Simulation summary

WRuIrRh in Pmmm, #47 by DFT (PBEsol) -> compression modulus 351 GPa
In2GeI4 in C2/m, #12, on the lattice of In2SnI4 by DSH -> calculated VBM–CBM gap 2.30 eV
HfMoS3Te in P3m1, #156 by r²SCAN+rVV10 (remark: without LO-TO splitting) -> highest optical phonon frequency at Γ 391 cm⁻¹
LaLuNb2O8 in I-4, #82 by MACE-MPA-0 (machine-learned potential) -> highest zone-center phonon frequency of the computed cell 776.5 cm⁻¹
LaTaO4 in Cmc21, #36, +3% biaxial strain in the (100) plane, other dimensions held by hybrid DFT (HSE06) -> calculated VBM–CBM gap 5.02 eV
Ta2PtPd in Cmmm, #65, +0.5% biaxial strain in the (001) plane by DFT (PBEsol) -> volume per atom 15.9 Å³/atom
Ba4N2HBr in R-3m, +0.75% biaxial strain in the (0001) plane by DFT (r2SCAN) -> static k value 58.1
In4N3P in I-42m by DFT (r2SCAN) -> formation enthalpy -0.08 eV per atom
Al3InAsSb3 in Cm by PET-OMat-S (machine-learned potential) -> polycrystalline longitudinal sound velocity 4.392 km s⁻¹, polycrystalline shear wave velocity 2.471 km s⁻¹, elastic Debye temperature θD 263.9 K
Ga3AlP2As2 in R3m, #160, +2% biaxial strain in the (11-20) plane by DFT (PBEsol) -> volume per atom 22.1 Å³/atom
Ca3As2P in P-62m, #189, +1.5% uniaxial strain along [0001] by hybrid DFT (HSE06) -> min. optical phonon freq. at Γ (imag. as negative) 90.26 cm⁻¹
Mg2ZnC3N6 in C2/m, #12, at 4 GPa by DFT (r2SCAN) -> longest center-to-vertex distance in the N coordination polyhedron 1.221 Å, volume change -3.584 %
Ga3AlP3Sb in R3m by PET-OMAD-S (machine-learned potential) -> elastic Debye temperature θD 360.0 K
AgPdAl2 in Fm-3m, #225 by DFT (PBEsol) -> volume per atom 14.9 Å³/atom
HfVO4 in I41md, #109 by AM05 (remark: doubtful: it includes the strain energy of another functional's geometry) -> enthalpy of mixing ΔH_mix from the P42/mnm end members VO2 and HfO2 68.27 meV/atom
K2Li2SSe in P4mm by RS-DDH -> calculated lowest direct band-gap energy E_dir 4.669 eV
In4N2PSb in P3m1, #156, -2% biaxial strain in the (0001) plane by DFT (r2SCAN) (remark: doubtful: the k-mesh, or the interpolation on it, may be too coarse) -> c 13.47 Å, longest center-to-vertex distance in the In coordination polyhedron 2.727 Å
Sc2N in I41/amd by DFT (r2SCAN) -> min. optical phonon freq. at Γ (imag. as negative) 198.9 cm⁻¹
CsPN2 in Fd-3m, #227 by DFT (PBEsol) -> volume per atom 13.7 Å³/atom
rhombohedral Al4C3 in R-3m, #166, -1% uniaxial strain along [1-100] by hybrid DFT (HSE06) -> calculated lowest direct band-gap energy E_dir 2.908 eV
Ti2CGe in R3m, #160 by DFT (r2SCAN) -> volume per atom 13.3 Å³/atom
ScHfNO2 in I212121, #24 by DFT (PBEsol) -> volume per atom 12.0 Å³/atom
BaSrPt in I4mm, #107 by hybrid DFT (HSE06) -> formation enthalpy -0.59 eV per atom
Cu2Al2S3Te in C2, #5, +0.75% biaxial strain in the (100) plane by DFT (PBEsol) (remark: without LO-TO splitting) -> highest optical phonon frequency at Γ 417 cm⁻¹
WVRh6 in P-6m2, #187 by MACE-MPA-0 (machine-learned potential) -> formation enthalpy -0.33 eV per atom
Pb3Zn2S2Se3 in R3m by PET-OMat-S (machine-learned potential) (remark: without LO-TO splitting) -> highest optical phonon frequency at Γ 250 cm⁻¹
MgSc3O in Pm-3m, +3% shear strain between [110] and [001] by HSE12 -> N(E) within ~0.2 eV of EF 0.398 states/eV per atom, energy difference ΔE with respect to the unstrained lattice 4.425 meV/atom, shear stress 2.627 GPa
TiCr3N4 in Pm-3m by BEEF-vdW (remark: not the ground state) -> volume per atom 9.2 Å³/atom
β-ZrSi in Cmcm, #63 by DFT-LDA -> N(E) within ~0.2 eV of EF 0.272 states/eV per atom, Fermi velocity averaged over the Fermi surface 5.092 10⁵ m/s
Cs3Ta2NbO9 in Cmmm, #65 by DFT (r2SCAN) -> me* 0.45 m0
Li2O in P-3m1, #164 by PBE0 -> calculated lowest direct band-gap energy E_dir 4.299 eV
MgGeF6 in Fm-3m, #225 by PET-MAD-S 1.6 (machine-learned potential) -> formation enthalpy -3.14 eV per atom